Calculated properties

Compound; System; Theory; Remark; TS energy shift, covered minus clean surface, gas-referenced [eV]
splitting of surface-bound HCOOH into surface-bound COOH and H on the iridium (211) surface already carrying 1.6 ethylcyclopentadienyl ligands per square nanometer; A = 1.82 nm²; r2SCAN+rVV10//rev-vdW-DF2; "the same calculation in rev-vdW-DF2 missed its lab check on clean surfaces' barriers; the clean surface's cell may differ in width; the clean surface's value is doubtful"; 0.30
reaction CH3OH* → CH3* + OH* on Ru(10-15) precovered with 1.2 dmpd per nm²; 1.69 nm² cell, dmpd: 2,4-dimethylpentadienyl; r2SCAN+rVV10//rev-vdW-DF2; "the same calculation in rev-vdW-DF2 missed its lab check on clean surfaces' barriers; the clean surface was searched harder than the layer; the clean surface's cell may differ in width"; 0.36
conversion of adsorbed NH3 to adsorbed NH2 plus adsorbed hydrogen on Rh(111) covered beforehand by 1.3 hfac per nm²; 1.57 nm² cell, hfac: hexafluoroacetylacetonate; RPBE//rev-vdW-DF2; the clean surface's cell may differ in width; -0.21
H2O* dissociation to OH* and H* on the Mo(321) surface at a Cp precoverage of 2.4 nm⁻²; A = 1.67 nm²; optB88-vdW//rev-vdW-DF2; "the same calculation in rev-vdW-DF2 missed its lab check on clean surfaces' barriers; the layer has a lower arrangement that the search missed; the clean surface's cell may differ in width"; 0.25
reaction (Cp)* → cyclo[CCHCHCHCH]* + H* on Si-terminated NiSi2(111) precovered with 7.8 O per nm²; A = 1.15 nm²; optB88-vdW//rev-vdW-DF2; "the same calculation in rev-vdW-DF2 missed its lab check on clean surfaces' barriers; the layer has a lower arrangement that the search missed; the surface itself rearranges; counts from the reactant's rearranged layer; the search may have missed a lower arrangement of the layer; may include a further rebuilding of the surface"; 0.13